First-principles data

Task: estimate the GGA-PBEsol result for Si₄GeC₃ [#215] (+1.6% biaxial strain in the (001) plane, other dimensions held) (remark: without LO-TO splitting).
Answer: highest-frequency Γ mode without LO–TO splitting 630 1/cm